Calculated properties

homogeneous gas-phase protolytic reaction between Ta(CH₃O)₅ and N₂H₄ producing Ta(NH₂NH)(CH₃O)₄ and CH₃OH by PBE0-D3(BJ)//ωB97X-D3(BJ) (remark: the same calculation in ωB97M-V missed its lab check on transition metals' reaction enthalpies) -> ΔrH(298 K) 30.4 kJ/mol
gas-phase reaction Ru(C2H5)Cp(CO)2 + Si(OH)2(OSiH3)2 → Ru(OSi(OH)(OSiH3)2)Cp(CO)2 + C2H6, second reactant: a molecular model of a geminal silanol; surface modeled: silica by r2SCAN-D4//ωB97X-D3(BJ) (remark: not checked against measurements) -> ΔrH(298 K) -22.8 kJ/mol
homogeneous gas-phase protolytic reaction between TaBr₅ and CH₃SH producing Ta(CH₃S)Br₄ and HBr by PBE0-D3(BJ)//ωB97X-D3(BJ) (remark: the same calculation in ωB97M-V missed its lab check on transition metals' reaction enthalpies) -> ΔrH(298 K) 14.2 kJ/mol
the gas-phase ligand exchange Ni(Me-amd)2 + AlH3 → NiH(Me-amd) + AlH2(Me-amd), Me-amd: N,N'-dimethylacetamidinate by r2SCAN-D4//ωB97X-D3(BJ) (remark: not checked against measurements) -> ΔrH(298 K) -46.8 kJ/mol
gas-phase reaction between Al(N(CH₃)₂)3 and Si₂H₆ that forms AlH(N(CH₃)₂)2 and CH₃N(CH₃)SiH₂SiH₃ by r2SCAN-D4//ωB97X-D3(BJ) (remark: not checked against measurements) -> ΔrH(298 K) 39.1 kJ/mol
gas-phase protolysis MoHCp(CO)3 + CH3OH → MoH(CH3O)(CO)3 + CpH by ωB97M-V//ωB97X-D3(BJ) (remark: this method missed its lab check on transition metals' reaction enthalpies) -> ΔrH(298 K) 173.8 kJ/mol, Gibbs free energy of the products relative to the reactants at 100 °C and 1 bar 161.9 kJ/mol, Gibbs free energy of the products relative to the reactants at 200 °C and 1 bar 159.2 kJ/mol, Gibbs free energy of the products relative to the reactants at 300 °C and 1 bar 156.5 kJ/mol, Gibbs free energy of the products relative to the reactants at 400 °C and 1 bar 153.9 kJ/mol
homogeneous gas-phase protolytic reaction between SiH₂I₂ and (CH₃)₂NNH₂ producing SiHI₂NHN(CH₃)₂ and H₂ by ωB97M-V//ωB97X-D3(BJ) -> ΔrH(298 K) -63.2 kJ/mol, Gibbs free energy of the products relative to the reactants at 100 °C and 1 bar -43.2 kJ/mol, Gibbs free energy of the products relative to the reactants at 200 °C and 1 bar -37.5 kJ/mol, Gibbs free energy of the products relative to the reactants at 300 °C and 1 bar -32.1 kJ/mol, Gibbs free energy of the products relative to the reactants at 400 °C and 1 bar -26.8 kJ/mol
the gas-phase ligand exchange TaF5 + SiCl(CH3)3 → TaClF4 + SiF(CH3)3 by ωB97M-V//ωB97X-D3(BJ) (remark: not checked against measurements) -> ΔrH(298 K) -7.4 kJ/mol, Gibbs free energy of the products relative to the reactants at 100 °C and 1 bar -10.7 kJ/mol, Gibbs free energy of the products relative to the reactants at 200 °C and 1 bar -11.4 kJ/mol, Gibbs free energy of the products relative to the reactants at 300 °C and 1 bar -12.1 kJ/mol, Gibbs free energy of the products relative to the reactants at 400 °C and 1 bar -12.8 kJ/mol